[LAK on r²SCAN geometries] amorphous InGaZnO4 of low density (4.75 g/cm³), O vacancy holding one H (charge 0; as H on metal; the missing O was bonded to 2 In and 1 Ga; nearest metals Ga at 1.7 Å, In at 1.9 Å, Ga at 3.3 Å, In at 3.4 Å and Zn at 3.7 Å) (remark: not checked against measurements; a learned potential made the glass; this form is never the stable one in HSE06): square root of the second central moment of the full EPR spectrum due to In, Ga and H hyperfine interactions = 676.0 mT, RMS field spread σB of the whole In, Ga and H EPR hyperfine pattern about its center of gravity (largest single-nucleus contribution excluded) = 24.3 mT, effective fraction of the ~170-atom cell over which the spin is delocalised (participation ratio) = 0.022